First-principles data

crystal	space group	system	functional	remark	result
In₃Pd₂	P3̄m1	biaxially strained by +2.4% in the (0001) plane, cell otherwise fixed	r²SCAN	doubtful	elastic strain energy 15.45 meV/atom
rhombohedral arsenic telluride	-	+2.4% strain along [0001], no Poisson relaxation	rev-vdW-DF2	-	elastic strain energy 1.936 meV/atom; σ (uniaxial, tension positive) 0.888 GPa
Co₅Ni	Cmmm	[100] axis strained uniaxially by +1.6%	SevenNet-0 (machine-learned potential)	-	elastic strain energy 0.905 meV/atom; σ (uniaxial, tension positive) 1.655 GPa
Hg₂MgS₃	Cc	[010] axis strained uniaxially by -1.2%	PBEsol	-	elastic strain energy 0.537 meV/atom; σ (uniaxial, tension positive) -0.568 GPa
Heusler InNi₂U	-	under biaxial strain of +1.2% in the (001) plane	SevenNet-l3i5 (machine-learned potential)	-	elastic strain energy 2.606 meV/atom; ⟨σ∥⟩ (tension positive) 2.055 GPa
Mn₄Nb₅Ru	P4/mmm	under biaxial strain of +3% in the (001) plane	PBEsol	-	elastic strain energy 34.63 meV/atom; ⟨σ∥⟩ (tension positive) 12.76 GPa
C₁₆H₁₀HgN₄S₄	C2	biaxially strained by -2.4% in the (001) plane, cell otherwise fixed	r2SCAN+D3(BJ)	-	elastic strain energy 1.319 meV/atom; ⟨σ∥⟩ (tension positive) -0.792 GPa
half-Heusler BiNiY	-	under biaxial strain of -1% in the (001) plane	PET-OMat-S+D3(BJ) (machine-learned potential)	-	elastic strain energy 2.907 meV/atom; ⟨σ∥⟩ (tension positive) -2.176 GPa
Co₃Cu₃Sn₂	Pmmm	[010] axis strained uniaxially by +1%	MACE-MPA-0 (machine-learned potential)	-	elastic strain energy 0.304 meV/atom; σ (uniaxial, tension positive) 0.719 GPa
MoO₆W	-	two-dimensional crystal, under an in-plane biaxial strain of +0.8%	PET-OMat-S (machine-learned potential)	-	elastic strain energy 1.674 meV/atom; mean in-plane 2D stress (positive = tensile) 1.822 N/m
F₆MoPb	P312	[0001] axis strained uniaxially by -3%	CHGNet 0.3.0 (machine-learned potential)	-	elastic strain energy 0.881 meV/atom; σ (uniaxial, tension positive) -0.363 GPa
BaLuO₈P₂	P3̄m1	under biaxial strain of +1% in the (0001) plane	PET-OMAD-S (machine-learned potential)	-	elastic strain energy 1.142 meV/atom; ⟨σ∥⟩ (tension positive) 1.114 GPa
Ge₃N₈Si₃	R3	+3% strain along [0001], no Poisson relaxation	r²SCAN	-	elastic strain energy 13.85 meV/atom; σ (uniaxial, tension positive) 14.19 GPa
CoIn₅Y	P4/mmm	[001] axis strained uniaxially by +1.6%	PET-OMat-S (machine-learned potential)	-	elastic strain energy 1.513 meV/atom; σ (uniaxial, tension positive) 1.393 GPa
Ag₁₀AuPt	Cm	+1.6% strain along [010], no Poisson relaxation	EAM (force field)	-	elastic strain energy 2.439 meV/atom; σ (uniaxial, tension positive) 2.848 GPa
Mg₂O₆SbY	R3	shear strain of +3.6% between the [0001] and [11̄00] directions	PET-MAD-S 1.6 (machine-learned potential)	-	elastic strain energy 4.137 meV/atom; τ_shear 3.108 GPa
L12-ordered CoPt₃	-	[001] axis strained uniaxially by +0.5%	MEAM (force field)	-	elastic strain energy 0.161 meV/atom; σ (uniaxial, tension positive) 0.726 GPa
4H-germanium	P6₃/mmc	shear strain of +1.5% between the [0001] and [112̄0] directions	PBEsol	-	elastic strain energy 0.597 meV/atom; τ_shear 0.572 GPa
2H-silver aluminate	-	shear strain of +2.25% between the [0001] and [112̄0] directions	SOGGA11	-	elastic strain energy 0.187 meV/atom; τ_shear 0.214 GPa
PtRhW₆	P4/mmm	[001] axis strained uniaxially by +1%	PET-OMat-S (machine-learned potential)	-	elastic strain energy 0.499 meV/atom; σ (uniaxial, tension positive) 1.076 GPa
NiRu₅Si₆	C2/m	[010] axis strained uniaxially by -2%	SevenNet-l3i5 (machine-learned potential)	-	elastic strain energy 3.043 meV/atom; σ (uniaxial, tension positive) -3.866 GPa
AuIr₅	Cmmm	under biaxial strain of -1% in the (100) plane	CHGNet 0.3.0 (machine-learned potential)	-	elastic strain energy 1.632 meV/atom; ⟨σ∥⟩ (tension positive) -1.740 GPa
Ni3P2	P-4m2	+3% uniaxial strain along [100]	SevenNet-l3i5 (machine-learned potential)	-	elastic strain energy 2.733 meV/atom; σ (uniaxial, tension positive) 2.489 GPa
GaAlBi2	Pmm2	-3% biaxial strain in the (001) plane	BEEF-vdW	doubtful	elastic strain energy 11.09 meV/atom